Computed values

[r2SCAN ΔSCF] low-density amorphous InGaZnO4 (4.75 g/cm³), O atom (neighbours Ga at 1.91 Å (which has 4 O), In at 2.05 Å (5 O), In at 2.25 Å (5 O), In at 2.65 Å (6 O)), pristine, quenched model 2 (remark: not checked against measurements; a learned potential made the glass): core-level O 1s binding-energy shift (relative to its element's mean in the defect-free film) = -0.05 eV